Simulation summary

a-InGaZnO₄ at a low density of 5.53 g/cm³, O atom (bonded to 1 Ga and 2 Zn; 3.42 Å from the defect) at interstitial H (charge +1; as a hydroxyl; nearest metals In at 2.6 Å, Zn at 2.7 Å, In at 2.8 Å, Ga at 3.0 Å and In at 3.1 Å); r2SCAN (remark: such values missed their lab check; a learned potential made the glass); NQCC C_Q for ¹⁷O: 3.74 MHz; ηQ: 0.48